Simulation summary

a Ga vacancy near the interface of Al2O3 on GaN(0001), 1.6 Å into the GaN from interface 2, the N face, (000-1), of GaN against Al2O3, at a site bonded to 4 N by HSE06 (remark: one site in one model; this method missed its lab check) => vertical CTL from q = -1 to q = -2 with respect to the GaN VBM 2.89 eV, Franck-Condon shift in the final state of the -1 → -2 charge transition 0.91 eV, vertical CTL from q = -2 to q = -1 with respect to the GaN VBM 1.27 eV, Franck-Condon shift in the final state of the -2 → -1 charge transition 0.72 eV, ΔQ = (Σ m_i ΔR_i²)^½ between charge states -1 and -2 1.9 amu^½ Å